First-principles data

Formula & Space group & Theory & Relative energy vs. the Pm$\bar{3}$m polymorph [meV atom⁻¹] \\
\hline
SrSnO3 & Cmcm & PBEsol & 4.22 \\